Simulation summary

At the r²SCAN+rVV10 level, NdH2Br (#166) shows a ρ_calc of 5.40 g cm⁻³ and an energy relative to competing phases of -19 meV per atom. According to r2SCAN meta-GGA, the (101) surface of Mg6Ni (#2) (no spin) has a surface energy of 0.8 J/m^2. According to r2SCAN meta-GGA, ErNiIn (#189) has a volume of 19 A^3/atom. At the r2SCAN meta-GGA level, Ca3Co2O7 (#36) shows a volume of 11 A^3/atom. At the a hydrogen-like model (on r²SCAN+rVV10's band mass) level, the point defect B_{Si} in AgCuCdSiTe4 (#82) (remark: a hydrogen-like estimate) shows a distance of the deepest charge transition level from the closer band edge of 0.04 eV and a dopant acceptor ionisation energy from the valence-band edge of 0.04 eV. At the r2SCAN meta-GGA level, YScSb (#129) shows a ρ_calc of 5.51 g cm⁻³, an energy relative to competing phases of -49 meV per atom, an atomisation energy per atom of 4.58 eV atom⁻¹ and an electronic DOS g(EF) of 0.63 per eV per atom. According to r2SCAN meta-GGA, Bi7ScSb8O32 (#5) has a magnetic moment per atom of 0.0 μB per atom. At the r2SCAN meta-GGA level, Li7Nb12O24 (#2) shows a ρ_calc of 5.49 g cm⁻³, an energy relative to competing phases of 75 meV per atom, an atomisation energy per atom of 6.23 eV atom⁻¹ and an electronic DOS g(EF) of 0.14 per eV per atom. According to r²SCAN+rVV10, La4InSb2 (#122) (remark: the magnetic order is undecided) has a magnetic moment per atom of 0.1 μB per atom. According to r²SCAN+U, Zn4Cr3Ti(P2O7)4 (#1) has a ρ_calc of 3.94 g cm⁻³ and an energy relative to competing phases of 56 meV per atom. At the the study of adsorption in BEEF-vdW (on RPBE's structures) level, the (201) surface of Mn2Ni5Ge (Pbam) shows a standard deviation of the oxygen adsorption energy over the BEEF-vdW ensemble of 0.25 eV. According to r²SCAN+D4, Sb(TeO3)Cl (#62) has a bulk modulus K of 33 GPa. At the r²SCAN+rVV10 level, Sc8Se3S4 (C2/m) shows a shear modulus of elasticity of 48 GPa and an E of 122 GPa. According to HSE06 hybrid DFT, magnesium chromate (#88) has a calculated E_gap of 2.7 eV. According to r2SCAN meta-GGA, magnesium tetraboride (#62) has a bulk modulus K of 165 GPa. According to r2SCAN meta-GGA, Zr3BiTe (#11) has a volume of 25 A^3/atom.